Simulation summary

Ga$_{2}$NAs in P3m1, +1% biaxial strain in the (0001) plane by rMS-RPBEl -> volume 17 Å³ per atom
K$_{4}$CdBi$_{2}$ in R$\bar{3}$m by PBEsol+D3 -> volume 44 Å³ per atom
CsAsH in P$\bar{1}$ by r2SCAN -> volume 30 Å³ per atom
TiRhAl in P6$_{3}$/mmc by HSE06 -> volume 15 Å³ per atom
VMo$_{3}$ in Fm$\bar{3}$m by MS-PBEl -> volume 15 Å³ per atom
HfNb$_{2}$C$_{2}$ in C2/m by r²SCAN+SOC -> volume 14 Å³ per atom
MgSn$_{5}$ in P$\bar{6}$m2 by r²SCAN+rVV10 -> volume 26 Å³ per atom
ordered Hg$_{0.4}$Zn$_{0.6}$S$_{0.6}$Se$_{0.4}$ in R3m by Stillinger-Weber (force field) -> volume 23 Å³ per atom